Relaxed structures from a DFT study of Ru substituting for Al at the coincidence interface of NiAl(110) with Si-terminated 3C-SiC(111)

They can include metastable forms and reference structures, such as a clean host or a free molecule. Learned potentials proposed many of the starting structures, and made any amorphous part.

A slab (Al59C56Ni60RuSi56, net moment 1.9 μB), relaxed in r2SCAN with the first 48 atoms held:
232
Lattice="0 8.0993 0 -14.3177 0 0 0 0 33.24" pbc="T T F"
Si -14.271 0.016 14.029
Si -2.995 0.574 14.04
Si -0.983 2.911 14
Si -4.018 3.498 13.998
Si -13.252 5.197 14.044
Si -1.98 5.768 14.022
Si -5.034 6.35 14.031
Si -8.126 6.944 14.022
Si -6.059 1.154 14.105
Si -9.154 1.729 14.142
Si -12.248 2.318 14.051
Si -7.07 4.089 14.058
Si -10.185 4.643 14.057
Si -11.228 7.547 14.056
C -2.678 2.324 14.635
C -5.705 2.917 14.592
C -0.622 4.632 14.622
C -3.672 5.217 14.618
C -12.92 6.954 14.571
C -1.64 7.537 14.625
C -4.682 0.003 14.721
C -10.888 1.192 14.744
C -13.958 1.771 14.692
C -8.787 3.513 14.713
C -11.867 4.051 14.686
C -6.752 5.821 14.674
C -9.829 6.373 14.699
C -7.776 0.564 14.789
Al -10.721 2.905 16.445
Ni -0.546 0.825 16.458
Ni -3.714 1.017 16.47
Al -13.605 2.851 16.503
Al -2.242 3.004 16.506
Al -5.167 3.062 16.527
Ni -9.293 4.966 16.465
Al -13.447 6.874 16.506
Al -2.092 6.977 16.52
Al -7.948 3.015 16.563
Ni -12.108 4.766 16.646
Ni -0.666 4.854 16.634
Ni -3.642 5.084 16.633
Ni -6.503 5.178 16.638
Al -10.624 6.894 16.598
Al -7.863 7.052 16.592
Al -5.022 7.127 16.579
Ni -11.882 0.852 16.651
Ni -6.678 0.978 16.685
Ni -9.283 0.918 16.761
Si -3.042 0.544 6.502
Si -6.114 1.131 6.514
Si -9.178 1.706 6.527
Si -12.237 2.282 6.518
Si -0.994 2.859 6.505
Si -4.072 3.437 6.508
Si -7.138 4.016 6.524
Si -10.189 4.599 6.529
Si -13.256 5.172 6.512
Si -2.015 5.748 6.5
Si -5.09 6.333 6.505
Si -8.151 6.918 6.52
Si -11.214 7.49 6.52
Si -14.284 8.065 6.506
C -7.808 0.56 7.126
C -10.874 1.133 7.127
C -13.941 1.711 7.104
C -2.697 2.289 7.098
C -5.767 2.871 7.121
C -8.83 3.446 7.137
C -11.888 4.025 7.121
C -0.642 4.603 7.099
C -3.718 5.184 7.096
C -6.787 5.763 7.113
C -9.846 6.344 7.125
C -12.914 6.918 7.111
C -1.669 7.493 7.096
C -4.743 8.077 7.102
Si -7.803 0.567 9.029
Si -10.869 1.142 9.028
Si -13.94 1.717 9.008
Si -2.695 2.296 9.002
Si -5.763 2.876 9.024
Si -8.825 3.453 9.039
Si -11.887 4.032 9.025
Si -0.64 4.612 9.001
Si -3.713 5.192 9
Si -6.781 5.771 9.016
Si -9.844 6.352 9.028
Si -12.912 6.925 9.014
Si -1.666 7.501 9.001
Si -4.737 8.083 9.007
C -12.57 0.569 9.635
C -1.327 1.146 9.613
C -4.396 1.723 9.628
C -13.591 3.458 9.622
C -2.342 4.042 9.605
C -5.413 4.623 9.626
C -8.478 5.201 9.643
C -11.542 5.779 9.639
C -0.294 6.355 9.62
C -3.368 6.934 9.616
C -6.436 7.513 9.634
C -7.46 2.304 9.662
C -10.523 2.88 9.66
C -9.501 8.096 9.651
Si -9.499 0.006 11.547
Si -12.574 0.575 11.53
Si -1.327 1.154 11.507
Si -4.392 1.73 11.529
Si -13.593 3.471 11.516
Si -2.34 4.053 11.497
Si -5.405 4.628 11.521
Si -8.472 5.2 11.537
Si -11.544 5.78 11.537
Si -0.29 6.361 11.52
Si -3.358 6.941 11.515
Si -6.424 7.523 11.53
Si -7.451 2.308 11.568
Si -10.519 2.886 11.561
C -14.276 0.018 12.13
C -3.024 0.584 12.138
C -0.978 2.897 12.112
C -4.033 3.478 12.107
C -13.238 5.202 12.133
C -1.99 5.793 12.117
C -5.059 6.376 12.136
C -8.129 6.952 12.148
C -6.089 1.149 12.181
C -9.153 1.736 12.216
C -12.23 2.316 12.159
C -7.105 4.06 12.155
C -10.169 4.632 12.163
C -11.192 7.53 12.161
Al -2.147 0.928 18.438
Al -13.556 0.88 18.494
Al -5.04 0.972 18.54
Ni -0.729 2.916 18.513
Ni -6.501 3.005 18.525
Ni -3.639 2.977 18.479
Ni -12.105 6.944 18.514
Ni -3.559 7.024 18.524
Ni -0.656 6.974 18.452
Ni -12.136 2.876 18.551
Ni -9.327 2.938 18.551
Al -13.571 4.925 18.562
Al -10.698 4.937 18.566
Al -7.895 4.995 18.586
Al -5.035 5.017 18.587
Al -2.15 4.974 18.552
Ni -9.271 7.006 18.615
Ni -6.451 7.058 18.614
Al -10.703 0.898 18.673
Al -7.888 0.951 18.702
Ni -3.569 0.92 20.52
Ni -0.711 0.933 20.479
Al -2.153 2.938 20.547
Al -2.121 7.003 20.542
Ni -12.185 0.933 20.593
Ni -6.411 0.915 20.642
Al -13.605 2.936 20.561
Al -10.737 2.947 20.607
Al -5.01 2.946 20.584
Al -7.873 2.956 20.616
Ni -12.168 4.959 20.565
Ni -9.311 4.972 20.58
Ni -6.426 4.973 20.608
Ni -3.576 4.961 20.599
Ni -0.706 4.964 20.564
Al -13.592 6.994 20.554
Al -10.744 6.985 20.615
Al -7.87 6.994 20.642
Al -4.986 7.003 20.602
Ni -9.311 0.92 20.688
Al -13.617 0.916 22.581
Al -10.765 0.919 22.634
Al -7.868 0.929 22.643
Al -2.123 0.926 22.555
Ni -12.186 2.945 22.623
Ni -9.324 2.932 22.641
Ni -6.409 2.936 22.626
Ni -3.57 2.948 22.608
Ni -0.699 2.949 22.612
Al -13.594 4.974 22.591
Al -10.747 4.972 22.606
Al -7.886 4.956 22.613
Al -2.121 4.959 22.59
Ni -12.187 7.004 22.623
Ni -6.462 6.989 22.633
Ni -3.515 6.982 22.594
Ni -0.704 6.986 22.602
Al -4.978 0.868 22.669
Al -4.997 5.015 22.678
Ni -9.321 7.005 22.657
Ni -12.189 0.922 24.624
Ni -9.329 0.917 24.643
Ni -6.489 0.941 24.643
Ni -0.697 0.921 24.603
Ni -3.488 0.954 24.612
Al -13.596 2.942 24.64
Al -10.754 2.944 24.648
Al -4.994 2.944 24.637
Al -2.114 2.943 24.64
Ni -6.502 4.943 24.629
Ni -3.487 4.94 24.628
Ni -12.178 4.958 24.614
Ni -9.329 4.965 24.62
Ni -0.69 4.961 24.621
Al -13.603 6.991 24.635
Al -7.863 6.99 24.646
Al -2.146 6.996 24.62
Al -7.888 2.942 24.656
Al -10.754 6.989 24.651
Ru -4.986 6.992 24.706
Ni -3.559 2.945 26.55
Al -4.987 0.872 26.631
Ni -12.177 2.938 26.571
Ni -9.342 2.939 26.57
Ni -6.431 2.944 26.552
Ni -0.678 2.942 26.57
Al -5 5.014 26.628
Ni -12.178 6.991 26.56
Ni -9.33 6.994 26.565
Ni -6.568 6.996 26.594
Ni -3.416 6.989 26.596
Ni -0.691 6.99 26.555
Al -13.583 4.971 26.749
Al -10.754 4.971 26.749
Al -13.593 0.91 26.753
Al -10.759 0.911 26.754
Al -7.899 0.936 26.771
Al -2.104 0.934 26.766
Al -2.103 4.948 26.771
Al -7.904 4.951 26.765

A slab (Al59C56Ni60RuSi56, net moment 1.4 μB), relaxed in r2SCAN with the first 48 atoms held:
232
Lattice="0 8.0993 0 -14.3177 0 0 0 0 33.24" pbc="T T F"
Si -14.271 0.016 14.029
Si -2.995 0.574 14.04
Si -0.983 2.911 14
Si -4.018 3.498 13.998
Si -13.252 5.197 14.044
Si -1.98 5.768 14.022
Si -5.034 6.35 14.031
Si -8.126 6.944 14.022
Si -6.059 1.154 14.105
Si -9.154 1.729 14.142
Si -12.248 2.318 14.051
Si -7.07 4.089 14.058
Si -10.185 4.643 14.057
Si -11.228 7.547 14.056
C -2.678 2.324 14.635
C -5.705 2.917 14.592
C -0.622 4.632 14.622
C -3.672 5.217 14.618
C -12.92 6.954 14.571
C -1.64 7.537 14.625
C -4.682 0.003 14.721
C -10.888 1.192 14.744
C -13.958 1.771 14.692
C -8.787 3.513 14.713
C -11.867 4.051 14.686
C -6.752 5.821 14.674
C -9.829 6.373 14.699
C -7.776 0.564 14.789
Al -10.721 2.905 16.445
Ni -0.546 0.825 16.458
Ni -3.714 1.017 16.47
Al -13.605 2.851 16.503
Al -2.242 3.004 16.506
Al -5.167 3.062 16.527
Ni -9.293 4.966 16.465
Al -13.447 6.874 16.506
Al -2.092 6.977 16.52
Al -7.948 3.015 16.563
Ni -12.108 4.766 16.646
Ni -0.666 4.854 16.634
Ni -3.642 5.084 16.633
Ni -6.503 5.178 16.638
Al -10.624 6.894 16.598
Al -7.863 7.052 16.592
Al -5.022 7.127 16.579
Ni -11.882 0.852 16.651
Ni -6.678 0.978 16.685
Ni -9.283 0.918 16.761
Ru -4.754 8.085 5.044
Si -9.178 1.712 6.51
Si -12.235 2.285 6.501
Si -0.992 2.856 6.486
Si -4.081 3.416 6.483
Si -7.143 4.01 6.506
Si -10.19 4.602 6.512
Si -13.257 5.175 6.494
Si -2.025 5.751 6.468
Si -8.144 6.92 6.494
Si -11.213 7.492 6.503
Si -14.279 8.069 6.485
Si -3.082 0.53 6.56
Si -6.084 1.099 6.578
Si -5.083 6.365 6.557
C -7.801 0.563 7.107
C -10.871 1.134 7.117
C -13.941 1.713 7.096
C -2.7 2.281 7.081
C -5.773 2.859 7.108
C -8.831 3.448 7.13
C -11.889 4.029 7.111
C -0.651 4.606 7.077
C -3.729 5.173 7.066
C -6.779 5.759 7.092
C -9.839 6.348 7.109
C -12.915 6.92 7.101
C -1.677 7.499 7.07
C -4.741 8.068 7.255
Si -7.803 0.567 9.029
Si -10.87 1.143 9.019
Si -13.939 1.718 8.998
Si -2.695 2.293 9.002
Si -5.765 2.873 9.028
Si -8.827 3.453 9.032
Si -11.887 4.034 9.015
Si -0.64 4.613 8.985
Si -3.716 5.188 8.994
Si -6.781 5.77 9.014
Si -9.843 6.353 9.015
Si -12.911 6.927 9.003
Si -1.667 7.501 8.996
Si -4.737 8.081 9.089
C -12.57 0.57 9.626
C -1.328 1.145 9.605
C -4.395 1.73 9.646
C -13.593 3.46 9.611
C -2.344 4.041 9.589
C -5.414 4.622 9.616
C -8.477 5.202 9.633
C -11.54 5.78 9.629
C -0.296 6.356 9.605
C -3.361 6.924 9.628
C -6.444 7.509 9.649
C -9.5 8.097 9.64
C -7.46 2.303 9.657
C -10.523 2.881 9.652
Si -9.5 0.006 11.544
Si -12.574 0.576 11.526
Si -1.327 1.153 11.505
Si -4.39 1.735 11.543
Si -13.593 3.472 11.51
Si -2.338 4.053 11.494
Si -5.406 4.628 11.521
Si -8.473 5.2 11.534
Si -11.543 5.781 11.532
Si -0.289 6.361 11.514
Si -3.352 6.935 11.526
Si -6.432 7.52 11.544
Si -7.453 2.308 11.569
Si -10.52 2.886 11.557
C -14.276 0.017 12.124
C -3.023 0.583 12.136
C -0.978 2.897 12.105
C -4.031 3.483 12.105
C -7.105 4.06 12.149
C -13.238 5.203 12.125
C -1.985 5.789 12.114
C -5.059 6.375 12.134
C -8.134 6.951 12.148
C -6.09 1.149 12.18
C -9.154 1.736 12.21
C -12.231 2.317 12.153
C -10.169 4.632 12.156
C -11.193 7.531 12.154
Al -2.145 0.927 18.437
Ni -0.654 6.972 18.448
Al -13.559 0.881 18.499
Al -5.041 0.971 18.541
Ni -9.327 2.938 18.55
Ni -0.73 2.916 18.511
Ni -6.504 3.003 18.518
Ni -3.64 2.975 18.47
Al -2.147 4.973 18.547
Ni -12.104 6.945 18.513
Ni -3.56 7.024 18.528
Ni -12.135 2.875 18.552
Al -13.57 4.923 18.566
Al -10.699 4.936 18.571
Al -7.899 4.994 18.582
Al -5.036 5.016 18.58
Ni -9.273 7.006 18.612
Ni -6.452 7.057 18.614
Al -10.701 0.898 18.68
Al -7.89 0.95 18.703
Ni -3.565 0.913 20.518
Ni -0.721 0.931 20.488
Al -2.16 2.936 20.545
Al -2.128 7.003 20.548
Ni -12.185 0.93 20.599
Ni -6.419 0.905 20.641
Al -13.609 2.935 20.564
Al -10.732 2.944 20.611
Al -5.013 2.944 20.572
Al -7.867 2.954 20.616
Ni -12.169 4.959 20.573
Ni -9.302 4.973 20.586
Ni -6.431 4.98 20.589
Ni -3.572 4.968 20.579
Ni -0.717 4.966 20.567
Al -13.597 6.993 20.553
Al -10.74 6.984 20.616
Al -7.862 6.992 20.648
Al -4.987 7.004 20.599
Ni -9.296 0.916 20.703
Al -13.628 0.917 22.578
Al -10.761 0.918 22.635
Al -4.977 0.917 22.63
Al -2.153 0.916 22.576
Ni -12.189 2.943 22.628
Ni -9.302 2.926 22.641
Ni -6.407 2.929 22.639
Ni -3.571 2.943 22.617
Ni -0.722 2.946 22.61
Al -13.605 4.97 22.59
Al -10.739 4.968 22.607
Al -7.868 4.963 22.61
Al -4.999 4.962 22.612
Al -2.14 4.967 22.585
Ni -12.19 7.002 22.621
Ni -3.569 6.987 22.634
Ni -0.72 6.987 22.598
Al -7.831 0.916 22.671
Ni -9.307 7.006 22.656
Ni -6.405 6.991 22.665
Ni -12.196 0.917 24.618
Ni -9.316 0.914 24.628
Ni -0.714 0.917 24.591
Al -13.609 2.941 24.633
Al -10.747 2.942 24.64
Al -7.871 2.942 24.634
Al -2.135 2.939 24.617
Ni -12.18 4.959 24.611
Ni -9.306 4.966 24.611
Ni -6.433 4.971 24.6
Ni -3.558 4.969 24.595
Ni -0.717 4.958 24.613
Al -13.608 6.986 24.627
Al -10.753 6.987 24.642
Al -7.875 6.99 24.644
Al -2.126 6.991 24.619
Ni -6.394 0.913 24.697
Ni -3.57 0.916 24.659
Al -4.995 2.931 24.688
Al -4.99 7.002 24.703
Ni -9.322 2.935 26.549
Ni -0.704 2.939 26.55
Ni -6.525 2.975 26.54
Ni -3.474 2.971 26.535
Ni -12.183 6.987 26.549
Ni -6.529 6.955 26.549
Ni -3.462 6.954 26.54
Ni -0.697 6.986 26.549
Ni -12.179 2.936 26.55
Ni -9.327 6.992 26.553
Al -13.606 0.914 26.739
Al -10.753 0.914 26.736
Al -7.887 0.917 26.726
Al -2.12 0.914 26.72
Al -13.599 4.962 26.737
Al -10.743 4.963 26.734
Al -7.888 4.963 26.745
Al -5 4.964 26.697
Al -2.128 4.961 26.745

A slab (Al59C56Ni60RuSi56, net moment 0.7 μB), relaxed in r2SCAN with the first 48 atoms held:
232
Lattice="0 8.0993 0 -14.3177 0 0 0 0 33.24" pbc="T T F"
Si -14.271 0.016 14.029
Si -2.995 0.574 14.04
Si -0.983 2.911 14
Si -4.018 3.498 13.998
Si -13.252 5.197 14.044
Si -1.98 5.768 14.022
Si -5.034 6.35 14.031
Si -8.126 6.944 14.022
Si -6.059 1.154 14.105
Si -9.154 1.729 14.142
Si -12.248 2.318 14.051
Si -7.07 4.089 14.058
Si -10.185 4.643 14.057
Si -11.228 7.547 14.056
C -2.678 2.324 14.635
C -5.705 2.917 14.592
C -0.622 4.632 14.622
C -3.672 5.217 14.618
C -12.92 6.954 14.571
C -1.64 7.537 14.625
C -4.682 0.003 14.721
C -10.888 1.192 14.744
C -13.958 1.771 14.692
C -8.787 3.513 14.713
C -11.867 4.051 14.686
C -6.752 5.821 14.674
C -9.829 6.373 14.699
C -7.776 0.564 14.789
Al -10.721 2.905 16.445
Ni -0.546 0.825 16.458
Ni -3.714 1.017 16.47
Al -13.605 2.851 16.503
Al -2.242 3.004 16.506
Al -5.167 3.062 16.527
Ni -9.293 4.966 16.465
Al -13.447 6.874 16.506
Al -2.092 6.977 16.52
Al -7.948 3.015 16.563
Ni -12.108 4.766 16.646
Ni -0.666 4.854 16.634
Ni -3.642 5.084 16.633
Ni -6.503 5.178 16.638
Al -10.624 6.894 16.598
Al -7.863 7.052 16.592
Al -5.022 7.127 16.579
Ni -11.882 0.852 16.651
Ni -6.678 0.978 16.685
Ni -9.283 0.918 16.761
Si -3.042 0.544 6.502
Si -6.114 1.131 6.514
Si -9.178 1.706 6.527
Si -12.237 2.282 6.518
Si -0.994 2.859 6.505
Si -4.072 3.437 6.508
Si -7.138 4.016 6.524
Si -10.189 4.599 6.529
Si -13.256 5.172 6.512
Si -2.015 5.748 6.5
Si -5.09 6.332 6.505
Si -8.151 6.918 6.52
Si -11.214 7.489 6.52
Si -14.284 8.064 6.506
C -7.808 0.56 7.126
C -10.873 1.133 7.127
C -13.941 1.711 7.104
C -2.697 2.289 7.098
C -5.767 2.871 7.121
C -8.83 3.446 7.137
C -11.888 4.025 7.121
C -0.642 4.603 7.099
C -3.718 5.184 7.096
C -6.787 5.762 7.113
C -9.846 6.344 7.125
C -12.914 6.918 7.111
C -1.67 7.493 7.096
C -4.743 8.077 7.102
Si -7.803 0.567 9.029
Si -10.869 1.141 9.028
Si -13.94 1.717 9.008
Si -2.695 2.296 9.002
Si -5.763 2.876 9.024
Si -8.824 3.453 9.039
Si -11.887 4.032 9.025
Si -0.64 4.612 9.001
Si -3.713 5.192 9.001
Si -6.781 5.771 9.016
Si -9.844 6.352 9.028
Si -12.912 6.925 9.014
Si -1.666 7.501 9.001
Si -4.737 8.083 9.007
C -12.57 0.569 9.635
C -1.327 1.146 9.613
C -4.396 1.723 9.628
C -13.591 3.458 9.622
C -2.342 4.042 9.605
C -5.413 4.623 9.626
C -8.478 5.201 9.643
C -11.542 5.778 9.639
C -0.294 6.355 9.62
C -3.368 6.934 9.616
C -6.435 7.513 9.633
C -7.46 2.304 9.662
C -10.523 2.88 9.66
C -9.501 8.096 9.651
Si -9.499 0.006 11.547
Si -12.573 0.575 11.53
Si -1.327 1.154 11.507
Si -4.392 1.73 11.529
Si -13.593 3.47 11.516
Si -2.339 4.053 11.497
Si -5.405 4.628 11.521
Si -8.472 5.2 11.537
Si -11.544 5.78 11.538
Si -0.29 6.361 11.52
Si -3.358 6.941 11.515
Si -6.424 7.523 11.53
Si -7.451 2.308 11.568
Si -10.519 2.886 11.562
C -14.276 0.018 12.13
C -3.024 0.584 12.138
C -0.978 2.897 12.112
C -4.033 3.478 12.106
C -13.238 5.202 12.133
C -1.989 5.793 12.117
C -5.059 6.376 12.136
C -8.129 6.952 12.148
C -6.089 1.149 12.181
C -9.153 1.736 12.216
C -12.23 2.316 12.159
C -7.105 4.06 12.155
C -10.169 4.632 12.163
C -11.192 7.53 12.16
Al -2.139 0.928 18.434
Al -13.555 0.882 18.502
Al -5.04 0.973 18.535
Ni -0.726 2.916 18.516
Ni -6.507 3.006 18.52
Ni -3.636 2.977 18.471
Al -2.144 4.975 18.548
Ni -12.105 6.943 18.513
Ni -3.556 7.024 18.528
Ni -0.651 6.974 18.452
Ni -12.136 2.877 18.555
Ni -9.331 2.939 18.553
Al -13.568 4.924 18.567
Al -10.702 4.937 18.572
Al -7.903 4.996 18.581
Al -5.036 5.017 18.578
Ni -9.277 7.007 18.616
Ni -6.455 7.057 18.615
Al -10.706 0.899 18.681
Al -7.896 0.951 18.698
Ni -3.558 0.916 20.498
Ni -0.715 0.933 20.494
Al -2.154 2.939 20.546
Al -2.123 7.007 20.548
Ni -12.183 0.934 20.612
Ni -6.422 0.91 20.622
Al -13.604 2.938 20.57
Al -10.737 2.948 20.616
Al -7.873 2.956 20.616
Al -5.011 2.95 20.566
Ni -12.169 4.964 20.576
Ni -9.307 4.976 20.589
Ni -6.437 4.983 20.587
Ni -3.566 4.972 20.579
Ni -0.71 4.969 20.572
Al -13.592 6.996 20.558
Al -10.744 6.987 20.621
Al -7.869 6.997 20.648
Al -4.986 7.005 20.593
Ni -9.306 0.919 20.703
Al -13.626 0.921 22.599
Al -4.974 0.922 22.589
Al -2.145 0.921 22.567
Ni -12.186 2.947 22.641
Ni -9.309 2.933 22.645
Ni -6.412 2.941 22.627
Ni -3.565 2.956 22.606
Ni -0.715 2.95 22.616
Al -13.599 4.974 22.599
Al -10.743 4.972 22.615
Al -7.871 4.968 22.613
Al -4.998 4.967 22.607
Al -2.135 4.971 22.589
Ni -12.188 7.006 22.633
Ni -3.562 6.984 22.624
Ni -0.713 6.992 22.602
Al -10.756 0.923 22.654
Al -7.843 0.922 22.656
Ni -9.312 7.009 22.662
Ni -6.41 6.989 22.652
Ni -12.192 0.921 24.636
Ni -6.401 0.918 24.641
Ni -3.57 0.919 24.616
Ni -0.736 0.922 24.622
Al -13.608 2.94 24.648
Al -4.993 2.949 24.649
Al -2.141 2.946 24.623
Al -7.864 2.951 24.639
Ni -12.179 4.964 24.627
Ni -9.314 4.971 24.618
Ni -6.437 4.976 24.608
Ni -3.55 4.973 24.606
Ni -0.707 4.963 24.619
Al -13.608 6.997 24.641
Al -2.131 6.991 24.625
Ni -9.288 0.918 24.661
Al -10.743 2.941 24.656
Al -10.75 6.997 24.658
Al -7.867 6.99 24.651
Al -4.988 6.993 24.662
Ni -12.178 2.94 26.565
Ni -9.299 2.935 26.555
Ni -0.723 2.941 26.555
Ni -6.445 2.971 26.558
Ni -3.547 2.973 26.555
Ni -12.182 6.993 26.564
Ni -9.305 7 26.561
Ni -6.446 6.967 26.566
Ni -3.537 6.966 26.562
Ni -0.716 6.995 26.553
Al -13.614 0.919 26.744
Al -10.742 0.918 26.744
Ru -4.989 0.918 26.729
Al -10.737 4.967 26.747
Al -7.874 4.967 26.735
Al -4.999 4.969 26.715
Al -2.133 4.968 26.738
Al -7.811 0.919 26.768
Al -2.188 0.921 26.764
Al -13.601 4.967 26.75

A slab (Al59C56Ni60RuSi56, net moment 1 μB), relaxed in r2SCAN with the first 48 atoms held:
232
Lattice="0 8.0993 0 -14.3177 0 0 0 0 33.24" pbc="T T F"
Si -14.271 0.016 14.029
Si -2.995 0.574 14.04
Si -0.983 2.911 14
Si -4.018 3.498 13.998
Si -13.252 5.197 14.044
Si -1.98 5.768 14.022
Si -5.034 6.35 14.031
Si -8.126 6.944 14.022
Si -6.059 1.154 14.105
Si -9.154 1.729 14.142
Si -12.248 2.318 14.051
Si -7.07 4.089 14.058
Si -10.185 4.643 14.057
Si -11.228 7.547 14.056
C -2.678 2.324 14.635
C -5.705 2.917 14.592
C -0.622 4.632 14.622
C -3.672 5.217 14.618
C -12.92 6.954 14.571
C -1.64 7.537 14.625
C -4.682 0.003 14.721
C -10.888 1.192 14.744
C -13.958 1.771 14.692
C -8.787 3.513 14.713
C -11.867 4.051 14.686
C -6.752 5.821 14.674
C -9.829 6.373 14.699
C -7.776 0.564 14.789
Al -10.721 2.905 16.445
Ni -0.546 0.825 16.458
Ni -3.714 1.017 16.47
Al -13.605 2.851 16.503
Al -2.242 3.004 16.506
Al -5.167 3.062 16.527
Ni -9.293 4.966 16.465
Al -13.447 6.874 16.506
Al -2.092 6.977 16.52
Al -7.948 3.015 16.563
Ni -12.108 4.766 16.646
Ni -0.666 4.854 16.634
Ni -3.642 5.084 16.633
Ni -6.503 5.178 16.638
Al -10.624 6.894 16.598
Al -7.863 7.052 16.592
Al -5.022 7.127 16.579
Ni -11.882 0.852 16.651
Ni -6.678 0.978 16.685
Ni -9.283 0.918 16.761
Ru -9.533 8.066 4.697
Si -9.192 1.517 6.397
Si -8.319 7.042 6.404
Si -11.047 7.526 6.401
Si -3.042 0.549 6.471
Si -6.16 1.099 6.535
Si -1 2.877 6.477
Si -4.063 3.448 6.478
Si -10.186 4.629 6.536
Si -13.253 5.194 6.464
Si -2.015 5.759 6.469
Si -5.092 6.353 6.454
Si -14.271 8.052 6.458
Si -7.16 4.026 6.777
Si -12.228 2.271 6.877
C -8.847 3.382 6.994
C -6.84 5.8 6.964
C -12.85 6.941 7.009
C -13.945 1.711 7.071
C -2.696 2.297 7.079
C -5.778 2.876 7.069
C -11.894 4.03 7.095
C -0.636 4.616 7.076
C -3.727 5.195 7.067
C -1.662 7.501 7.073
C -4.744 8.085 7.087
C -7.79 0.559 7.232
C -10.886 1.146 7.209
C -9.858 6.303 7.232
Si -13.946 1.712 9.033
Si -2.695 2.305 8.986
Si -5.766 2.876 9.031
Si -8.826 3.433 9.02
Si -0.64 4.621 8.983
Si -3.713 5.199 8.977
Si -6.797 5.786 8.986
Si -12.892 6.932 8.96
Si -1.663 7.5 8.978
Si -4.736 8.081 8.992
Si -7.799 0.562 9.065
Si -10.866 1.133 9.083
Si -11.887 4.043 9.052
Si -9.847 6.341 9.063
C -12.575 0.562 9.639
C -1.332 1.147 9.596
C -4.397 1.726 9.606
C -13.595 3.46 9.614
C -2.342 4.048 9.584
C -5.42 4.633 9.589
C -8.472 5.184 9.628
C -11.552 5.782 9.645
C -0.279 6.363 9.583
C -3.364 6.937 9.597
C -6.429 7.504 9.63
C -7.46 2.307 9.665
C -10.517 2.886 9.66
C -9.5 8.089 9.683
Si -12.579 0.569 11.538
Si -1.33 1.155 11.506
Si -4.393 1.732 11.523
Si -13.596 3.472 11.521
Si -2.339 4.057 11.488
Si -5.406 4.633 11.512
Si -8.465 5.192 11.537
Si -11.552 5.782 11.546
Si -0.285 6.365 11.505
Si -3.355 6.941 11.506
Si -6.419 7.513 11.533
Si -9.5 0.003 11.567
Si -7.451 2.312 11.575
Si -10.512 2.892 11.572
C -14.281 0.018 12.123
C -3.026 0.585 12.123
C -12.229 2.317 12.147
C -0.981 2.897 12.101
C -4.034 3.481 12.089
C -13.243 5.203 12.126
C -1.985 5.795 12.099
C -5.053 6.374 12.127
C -8.126 6.947 12.142
C -6.088 1.147 12.167
C -9.152 1.738 12.215
C -7.1 4.06 12.15
C -10.168 4.637 12.155
C -11.196 7.53 12.16
Al -2.146 0.927 18.437
Ni -0.654 6.973 18.447
Al -13.559 0.882 18.499
Al -5.04 0.972 18.541
Ni -12.134 2.875 18.55
Ni -9.327 2.938 18.549
Ni -0.73 2.917 18.509
Ni -6.504 3.003 18.517
Ni -3.64 2.976 18.468
Al -2.147 4.974 18.548
Ni -12.103 6.947 18.512
Ni -3.56 7.025 18.526
Al -13.57 4.924 18.566
Al -10.699 4.937 18.571
Al -7.9 4.995 18.582
Al -5.037 5.017 18.58
Ni -9.273 7.007 18.611
Ni -6.453 7.058 18.612
Al -10.701 0.899 18.68
Al -7.89 0.951 18.703
Ni -3.565 0.915 20.518
Ni -0.721 0.934 20.488
Al -2.16 2.938 20.544
Al -2.128 7.005 20.547
Ni -12.185 0.933 20.598
Ni -6.419 0.906 20.64
Al -13.609 2.937 20.562
Al -10.733 2.947 20.61
Al -5.013 2.946 20.571
Al -7.867 2.956 20.615
Ni -12.169 4.962 20.573
Ni -9.303 4.976 20.586
Ni -6.431 4.982 20.589
Ni -3.572 4.97 20.579
Ni -0.717 4.967 20.566
Al -13.597 6.995 20.552
Al -10.74 6.986 20.616
Al -7.862 6.994 20.648
Al -4.987 7.006 20.598
Ni -9.296 0.918 20.703
Al -13.628 0.92 22.578
Al -10.762 0.922 22.634
Al -4.977 0.92 22.63
Al -2.153 0.919 22.575
Ni -12.189 2.946 22.627
Ni -9.303 2.929 22.64
Ni -6.407 2.932 22.639
Ni -3.571 2.946 22.616
Ni -0.722 2.949 22.609
Al -13.605 4.973 22.59
Al -10.739 4.971 22.606
Al -7.868 4.966 22.609
Al -4.999 4.965 22.611
Al -2.14 4.97 22.584
Ni -12.191 7.005 22.621
Ni -3.569 6.99 22.633
Ni -0.72 6.99 22.598
Al -7.83 0.919 22.67
Ni -9.307 7.009 22.655
Ni -6.405 6.994 22.664
Ni -12.197 0.921 24.617
Ni -9.316 0.918 24.627
Ni -0.715 0.921 24.59
Al -13.609 2.945 24.632
Al -10.747 2.946 24.64
Al -7.871 2.945 24.633
Al -2.136 2.942 24.616
Ni -12.181 4.963 24.61
Ni -9.305 4.97 24.61
Ni -6.434 4.975 24.599
Ni -3.558 4.972 24.594
Ni -0.718 4.962 24.612
Al -13.609 6.99 24.627
Al -10.753 6.991 24.642
Al -7.875 6.994 24.643
Al -2.127 6.994 24.618
Ni -6.394 0.917 24.697
Ni -3.571 0.92 24.658
Al -4.995 2.935 24.688
Al -4.99 7.006 24.702
Ni -12.179 2.941 26.549
Ni -9.321 2.94 26.548
Ni -0.704 2.943 26.549
Ni -6.526 2.98 26.539
Ni -3.474 2.976 26.534
Ni -12.183 6.992 26.549
Ni -6.528 6.96 26.548
Ni -3.462 6.958 26.539
Ni -0.698 6.991 26.549
Ni -9.326 6.997 26.552
Al -13.606 0.918 26.738
Al -10.753 0.919 26.734
Al -7.887 0.921 26.725
Al -2.12 0.918 26.719
Al -13.599 4.966 26.736
Al -10.743 4.967 26.733
Al -7.887 4.968 26.744
Al -5 4.969 26.696
Al -2.128 4.966 26.744
